Simulation summary

[r2SCAN, for the best-conducting or the mean polarisation] monoclinic SnIn7Ca (space group Cm): lowest plasmon energy for the electric field along the most conductive direction or averaged over directions = 11.53 eV
[r2SCAN] rhombohedral Mg8Ca13Te7O42 (space group R3): ε_inf = 3.43, lowest optical phonon frequency ω_opt(Γ) = 39 cm⁻¹, ω_max(Γ) with LO–TO splitting = 784 cm⁻¹, mean infrared-active phonon frequency = 112 cm⁻¹